{"formula": "CuPb2Bi2(112)", "sg": "P4bm, tetragonal", "xc": "r²SCAN", "remark": "perhaps lowered by a distortion", "specific surface energy [J/m^2]": 0.35}
{"formula": "TiV2Ru2(103)", "sg": "I4/mmm, tetragonal", "xc": "r²SCAN", "specific surface energy [J/m^2]": 2.83}
{"formula": "MnVO2(10-17)", "sg": "R-3m, rhombohedral", "xc": "r²SCAN+U", "specific surface energy [J/m^2]": 1.24}
{"formula": "Al4TaN5(0001)", "sg": "P3m1, trigonal", "xc": "r²SCAN", "remark": "may be polar", "specific surface energy [J/m^2]": 2.26}
{"formula": "Ni12P5(110)", "sg": "I4/m, tetragonal", "case": "spin-unpolarized", "xc": "r²SCAN", "specific surface energy [J/m^2]": 1.60}
{"formula": "Ga23Sn2As11P12", "sg": "P3m1", "case": "(01-14) surface", "xc": "r²SCAN", "specific surface energy [J/m^2]": 0.76}
{"formula": "Sc2W3O12(01-12)", "sg": "R-3c, rhombohedral", "xc": "r²SCAN", "remark": "may be polar", "specific surface energy [J/m^2]": 1.46}
{"formula": "VMo2N5(043)", "sg": "Cmcm, orthorhombic", "xc": "r²SCAN+rVV10", "specific surface energy [J/m^2]": 0.98}